pristine Mo(110), bis(ethylbenzene)molybdenum adsorbed on a full inhibitor layer of acetic acid (bound by AcOH → C2H3O* + O* + ½ H2; 3.9 per nm²), supercell area 1.54 nm², p_gas = 10 Pa by transition-state theory on r2SCAN+rVV10 (remark: not checked against measurements; with estimated vibrations) -> log10 θeq of the intact molecule at 250 °C, neglecting reactions -3.1
amorphous Si₃N₄ surface with NH₂ and NH densities of 4.3 and 4.3 nm⁻², respectively, bearing Mo(cht)(CO)₂* formed from Mo(cht)(CO)₃ by CO elimination, H2 adsorbed, supercell area 1.16 nm², p_gas = 10 Pa by transition-state theory on ωB97M-V//r2SCAN+rVV10 (remark: not checked against measurements; one patch of a glass that a learned potential made; the slab has a lower form) -> log10 θeq of the intact molecule at 250 °C, neglecting reactions -7.9